We ran HSE12s on Hf<sub>3</sub>C<sub>2</sub>Si (P6<sub>3</sub>/mmc, hexagonal) and found that its single-crystal elastic constant C33 is 359.8 GPa, its single-crystal elastic constant C44 is 155.9 GPa and its ν<sub>H</sub> is 0.206.

We ran DFT-PBEsol on YbAgGe (P-62m) and found that its single-crystal elastic constant C33 is 113.7 GPa, its single-crystal elastic constant C44 is 56.48 GPa, its ν<sub>H</sub> is 0.292, its longitudinal wave velocity of the polycrystalline aggregate is 3.662 km/s, its polycrystalline transverse sound velocity is 1.984 km/s and its elastic Debye temperature θ<sub>D</sub> is 243.2 K. Measurements on it find a C33 of 39.7 GPa (ZrNiAl type, single crystal, 4.2 K, ultrasonic phase comparison) and a C44 of 34.4 GPa (single crystal, 4.2 K, zero magnetic field, ultrasonic phase comparison).

We ran r2SCAN+D3(BJ) on H<sub>6</sub>SeSBr<sub>2</sub> (R3m, rhombohedral) (remark: doubtful: it relaxed to a cell whose proportions differ from the given one's by over 8%) and found that its single-crystal elastic constant C33 is 15.42 GPa, its single-crystal elastic constant C44 is 10.20 GPa, its mixing energy relative to H<sub>3</sub>SBr and H<sub>3</sub>SeBr in the R3m structure is 0.965 meV per atom and its ν<sub>H</sub> is 0.295.

We ran DFT-PBEsol on IrNiSn<sub>4</sub> (P4/mmm, tetragonal) and found that its single-crystal elastic constant C33 is 173.5 GPa, its single-crystal elastic constant C44 is 37.70 GPa, its ν<sub>H</sub> is 0.341, its longitudinal wave velocity of the polycrystalline aggregate is 4.089 km/s, its polycrystalline transverse sound velocity is 2.007 km/s and its elastic Debye temperature θ<sub>D</sub> is 245.2 K.